DFT results

Q: What does r2SCAN meta-GGA give for Ti₂Pd₃Al [#10]?
A: The nearest neighbours (Pd–Al) is 2.57 Å and the nearest neighbours (Ti–Ti) is 2.67 Å.